Task: estimate the rev-vdW-DF2 result for Ba3CaIr2Ag2N2 (Fmmm) (remark: doubtful: it includes the strain energy of another functional's geometry).
Answer: enthalpy of mixing ΔH_mix from the P4/mmm end members Ba₂IrAgN and Ca₂IrAgN 42.36 meV per atom